ReB3 [R-3m] by rSCAN => density of states within about 0.2 eV of the Fermi level 0.320 states/eV per atom
In4Au2LuY [Amm2, #38] by MACE-MPA-0 (machine-learned potential) => volume 23.1 Å³/atom